Simulation summary

* m-HfO2, Cu–S defect pair (Cu(i)–S(O)), charge 0, spin 1/2, on the O site with 3 Hf at a mean 2.08 Å, about C1 symmetry, nucleus: S with 1 Cu at 2.20 Å and 3 Hf at 2.42 to 2.54 Å, part of the defect, 2.2 Å from the atom with the most spin: PBEsol on HSE06 geometries (remark: this charge is never the stable one) quadrupole coupling eQVzz/h of ³³S -12.3 MHz, net spin on the atom (in its Voronoi cell) 0.010 electrons
* Ga1 N1, S–Mn defect pair (S(N)–Mn(Ga)), charge +1, spin 2, about Cs symmetry, nucleus: S with 3 Ga at 2.24 to 2.26 Å and 1 Mn at 2.34 Å, part of the defect, 2.34 Å from the atom with the most spin: PBEsol on HSE06 geometries quadrupole coupling eQVzz/h of ³³S 3.72 MHz, net spin on the atom (in its Voronoi cell) 0.093 electrons
* diamond cubic Si [Fd-3m], S on Si's site next to Te on Si's site, charge +1, spin 1/2, about Cs symmetry, nucleus: S with 3 Si at 2.29 to 2.31 Å, part of the defect, 2.31 Å from the atom with the most spin: HSE06 (remark: probably depends on the cell's size; sensitive to the k-mesh) quadrupole coupling eQVzz/h of ³³S 31.0 MHz, field-gradient asymmetry η 0.01, net spin on the atom (in its Voronoi cell) 0.028 electrons, net s spin on the atom (in its PAW sphere) 0.026 electrons, net p spin on the atom (in its PAW sphere) -0.007 electrons, net d spin on the atom (in its PAW sphere) 0.003 electrons